Computed values

Within HSE06, Cs3K3Br2ClI3 (Cm, no. 8) is found to have a calculated band-gap energy of 4.8 eV. AgAuIn2 (P-3m1) was studied in HSE06, where its mean atomic volume equals 23 Å³ per atom. Within r2SCAN, delafossite YCuO2 (R-3m) (+2% uniaxial strain along [11-20]) is found to have a mean atomic volume of 15 Å³ per atom. Sc2InYN4 (Cmmm) was studied in rMS-RPBEl (remark: doubtful), where its hole effective mass mh* harmonically averaged over directions equals 0.777 m0. Nb2FePtSn2 (I-42d) (+3% biaxial strain in the (100) plane, other dimensions held) was studied in r2SCAN+rVV10, where its calculated min. direct gap equals 0.824 eV. Ba2LaRuO6 (R-3) was studied in PBEsol (remark: not the ground state; doubtful: the gap is so narrow that the bands may be crossed or inverted), where its calculated band-gap energy equals 0.1 eV. Cd2Sn2AsSb3 (C2, no. 5) ([100] axis strained uniaxially by +3%) was studied in r2SCAN, where its total energy per atom referenced to zero strain equals 4.262 meV atom⁻¹ and its uniaxial stress (tension positive) equals 1.402 GPa. LiCuH (P4/mmm) (on the lattice of LiPdH) was studied in BEEF-vdW, where its ρλ perpendicular to the c-axis equals 8.893 10⁻¹⁶ Ω m² and its c-axis resistivity–mean free path product equals 11.69 10⁻¹⁶ Ω m². Within PET-OMat-S (machine-learned potential), Ag2In2Se3S (Pm, no. 6) is found to have a mean atomic volume of 28 Å³ per atom. Within PET-MAD-S 1.6 (machine-learned potential), MgPb2SSe2 (Cmc21) is found to have a mean atomic volume of 28 Å³ per atom. lead diselenide (Pa-3, no. 205) was studied in PBEsol, where its mean atomic volume equals 30 Å³ per atom. Within LDA, Zr4C2SSe (P-6m2, no. 187) is found to have a formation energy per atom of -1.5 eV per atom.